DFT results

Q: What does PET-MAD-S 1.6 (machine-learned potential) give for the (010) surface plane of ordered CsK0.5Rb0.5S3 (Cm, monoclinic) (11.4 Å slab)?
A: The surface energy per unit area is 0.3 J/m².

Task: estimate the PET-OMat-S (machine-learned potential) result for the (001) surface plane of ordered Hf0.5Ti0.5O2 (C2/m, monoclinic) (6.5 Å slab).
Answer: surface energy per unit area 1.1 J/m²

Task: estimate the DFT-LDA result for the (110) surface plane of ordered Sc0.5Al0.5N (P4/mmm, tetragonal) (15.0 Å slab) (remark: doubtful: it includes the strain energy of another functional's geometry).
Answer: surface energy per unit area 1.3 J/m²

Task: estimate the DFT (PBEsol) result for the (100) surface plane of tetragonal ZrO2 (5.4 Å slab).
Answer: surface energy per unit area 1.8 J/m²
In the lab, ZrO2 (tetragonal, P42/nmc) shows a mean surface energy of 0.9 J/m² (nanostructure, surface enthalpy, nanocrystalline samples, area from XRD crystallite size, oxide melt solution calorimetry).

Task: estimate the DFT (PBEsol) result for the (100) surface plane of ordered Al0.5Ga0.5N (Pca21, orthorhombic) (8.2 Å slab) (remark: doubtful: it includes the strain energy of another functional's geometry).
Answer: surface energy per unit area 2.0 J/m²

Q: What does r2SCAN meta-GGA give for the (11-20) surface plane of CoPtO2 delafossite (7.0 Å slab)?
A: The surface energy per unit area is 1.7 J/m².

Q: What does DFT (PBE) give for the (11-20) surface plane of Sn2ZrCu2Ca (R3m, rhombohedral) (6.7 Å slab)?
A: The surface energy per unit area is 1.2 J/m².

Task: estimate the PET-OMAD-S (machine-learned potential) result for the (11-20) surface plane of ordered Al2P0.5Sb0.5Bi (P3m1, trigonal) (10.8 Å slab).
Answer: surface energy per unit area 0.4 J/m²

Q: What does revPBE give for the (100) surface plane of Fe2SrO3 (Cmmm, orthorhombic) (3.8 Å slab) (remark: doubtful: it includes the strain energy of another functional's geometry)?
A: The surface energy per unit area is 0.5 J/m².

Task: estimate the MACE-MPA-0 (machine-learned potential) result for the (001) surface plane of α-PbF2 (7.6 Å slab).
Answer: surface energy per unit area 0.2 J/m²

Task: estimate the DFT (PBEsol) result for the (11-20) surface of theta-TaN (P-6m2) (7.3 Å film).
Answer: surface energy per unit area 3.5 J/m²

Q: What does DFT (PBE) give for the (11-20) surface plane of Cd2SrSb2 (P-3m1, trigonal) (7.2 Å slab)?
A: The surface energy per unit area is 0.5 J/m².